* Ti2Pd3 in C2/m: GGA-PBEsol density of states N(E) averaged over approximately E_F ± 0.4 eV 0.919 states/eV per atom
* Ba3Cu4Sb4 in C2/m: r²SCAN volume per atom 26.8 Å3/atom
* Cs3GaF6 in R-3, O substituting for F (O_{F}), 1 in every 24 substituted: HSE06 computed largest energy gap near the Fermi level 3.684 eV, computed gap between the highest occupied and lowest unoccupied levels 3.684 eV, net μ_spin per cell 1 μ_B, highest spin magnetic moment among all atomic sites 0.840 μ_B
* PtPd4Cu3 in Pmma, neutral Cu-on-Pt antisite, 32-atom cell: r²SCAN density of states N(E) averaged over approximately E_F ± 0.4 eV 0.814 states/eV per atom
* Sc6Ag5AuAl6 in P3: rMS-RPBEl density of states N(E) averaged over approximately E_F ± 0.4 eV 0.426 states/eV per atom
* VCr2Mn in I4/mmm: HSE06 density of states N(E) averaged over approximately E_F ± 0.4 eV 0.331 states/eV per atom
* B5PAs3Sb in R3m, neutral interstitial Li atom (Li_{i}), calculated in a cell of 40 atoms: mTASK computed largest energy gap near the Fermi level 0.966 eV, computed gap between the highest occupied and lowest unoccupied levels 0.000 eV
* RuB2, (100)-cut slab, about 10 Å thick, with cobalt in place of the outermost ruthenium: HSE06 computed VBM–CBM gap 0.00 eV